{"formula": "cadmium oxide(110)", "sg": "I4/m, no. 87", "case": "12.8 Å thick film", "xc": "PBEsol+D3(BJ)", "valence band maximum below the vacuum level [eV]": 5.8}
{"formula": "InAl₅", "sg": "P4/mmm, no. 123", "case": "neutral antisite indium on the aluminum sublattice (site 3 of 3), calculated in a cell of 54 atoms", "xc": "r²SCAN+D3(BJ)-ATM", "remark": "doubtful", "DOS within ~0.4 eV of E_F [states/eV per atom]": 0.365}
{"formula": "CdAlSbSe", "sg": "R3m", "case": "Bi substituting for Sb, 1 in 16", "xc": "HSE06", "ΔE_sub [eV]": 0.5}
{"formula": "Y2C3N6", "sg": "P-1", "xc": "DD-RSH-CAM", "calculated max. energy gap near E_F [eV]": 4.506, "calculated electronic gap between occupied and empty levels [eV]": 4.506}
{"formula": "MgCuIn4", "sg": "I4/mcm", "case": "Ag substituting for Cu, 1 in 4", "xc": "SCAN+rVV10", "remark": "doubtful: it includes the strain energy of another functional's geometry", "ΔE_sub [eV]": -0.1}
{"formula": "ordered PbSe₀.₄Te₀.₆(11-20)", "sg": "R-3m, no. 166", "case": "6.7 Å thick film", "xc": "HSE06", "calculated smallest valence-to-conduction band gap at the same k-point [eV]": 0.799}
{"formula": "Fe4Zn3", "case": "(001) film, about 10 Å thick ({100} on the underlying cubic axes), with Hg for the outermost Zn", "xc": "HSE06", "magnetization M [μB per atom]": 1.6}
{"formula": "ordered MnPt₅As₀.₅P₀.₅", "sg": "I4/mmm, no. 139", "xc": "LDA", "enthalpy of formation [eV/atom]": -0.3}